Crystal, System, Method, Remark, Initial-state contribution to the O 1s binding energy shift from the average over O atoms in the defect-free film [eV], "Initial-state contribution to the O 1s binding energy shift, referenced to the same atom with no defect present [eV]"
InGaZnO4 in a low-density amorphous state at 5.24 g/cm³, "O atom (bonded to 2 In and 1 Ga; 2.83 Å from the defect) at an O vacancy holding two H (charge +2; as one H on metal and a hydroxyl; the missing O was bonded to 1 In, 1 Ga and 1 Zn; nearest metals Ga at 1.6 Å, Zn at 2.0 Å, Zn at 3.0 Å, In at 3.0 Å and In at 3.6 Å)", r²SCAN, "not checked against measurements; a learned potential made the glass; without the cell's charged background, about 0.2 eV higher per unit of positive charge; with the core hole its sign may differ", 0.19, 0.32